First-principles data

Formula, Space group, Method, Remark, Result
AgCuAl2Te4, I-42m, HSE06 + spin-orbit coupling, -, "Sa (undoped, 900 K) -406 μV/K; intrinsic Seebeck coefficient along the c axis at 900 K -299 μV/K"
Ti2HfS6, P-31m, r2SCAN+rVV10, without LO-TO splitting, ω_max(Γ) 356 cm-1